First-principles data

When the Li_Al–Y_Al complex in w-AlN (charge -1, spin 1/2, about Cs symmetry, nucleus: N with 3 Al at 1.82 to 1.84 Å and 1 Li at 1.95 Å, 3.08 Å from the atom with the most spin, mean of 2 alike) is calculated with DD-PBE0 on HSE06 geometries, the isotropic ¹⁴N hyperfine coupling a is 5.45 MHz, the axial ¹⁴N hyperfine coupling b (A∥ = a + 2b) is 3.31 MHz and the net spin on the atom (in its Voronoi cell) is 0.062 electrons. When the C_B–Vac_B complex in cubic BN (space group F-43m, no. 216) (charge +1, spin 3/2, about Cs symmetry, nucleus: N with 1 C at 1.45 Å and 2 B at 1.56 Å, 2.82 Å from the atom with the most spin) is calculated with PBEsol on HSE06 geometries, the isotropic ¹⁴N hyperfine coupling a is 13.4 MHz, the axial ¹⁴N hyperfine coupling b (A∥ = a + 2b) is 6.60 MHz, the quadrupole coupling eQVzz/h of ¹⁴N is 2.31 MHz and the net spin on the atom (in its Voronoi cell) is 0.374 electrons.